Simulation summary

La<sub>2</sub>(SO<sub>4</sub>)<sub>3</sub> (lanthanum sulfate) [R-3c, rhombohedral] by DFT (r2SCAN) → magnetization M 0.0 Bohr magnetons per atom
Mg<sub>3</sub>O<sub>6</sub>W [P2<sub>1</sub>/c, monoclinic] by hybrid DFT (HSE06) → magnetization M 0.0 Bohr magnetons per atom